Computed values

Formula, Space group, Functional, Remark, ΔE_mix vs. P42/mmc YScZnIn and P42/mmc LaScZnIn [meV atom⁻¹]
In2LaSc2YZn2, P-4m2, DFT (PBEsol), doubtful: the cell and its end members may not have kept one structure, -2.777